When Rb2SrPbF6 in Fm-3m is calculated with r²SCAN, the electron density of states mass is 7.4 m_e, the effective density of conduction states at 300 K is 5.1e+20 per cm³, the distance to the next conduction band is 0.82 eV, the hole mass is 1.4 m_e, the hole density of states mass is 3.2 m_e and the effective density of valence states at 300 K is 1.4e+20 per cm³. When CsHgScSe3 (cesium mercury scandium selenide) in Cmcm is calculated with r2SCAN+rVV10, the nearest neighbours (Hg–Se) is 2.57 Å, the nearest neighbours (Sc–Se) is 2.77 Å and the nearest neighbours (Cs–Se) is 3.60 Å.